Simulation summary

compound; case; functional; remark; E_em for electron capture at q = +1 (vertical, if radiative) [eV]; vertical absorption energy for exciting an electron from the defect at charge 0 to the conduction band [eV]; classical (Franck-Condon) emission energy for radiative hole capture at charge 0 [eV]; E_abs for hole photoemission to the valence band from q = +1 (vertical) [eV]
4H-SiC; P-P pair (P_Si–P_C), hexagonal C site plus cubic (k) Si site, M(q = +1) = 1 μ_B, M(q = 0) = 0 μ_B; HSE06 hybrid DFT; "one charge is never the lowest (negative U); such energies were too low in their lab check"; 0.10; 1.52; 1.62; 3.05
diamond cubic Si; Ge-Au pair (Ge_Si–Au_Si), total magnetic moment 2 μB for q = +1 and 3 μB for q = 0; HISS; "the spin is unsure; such values missed their lab check"; 0.99; 1.22; 0.20; 0.43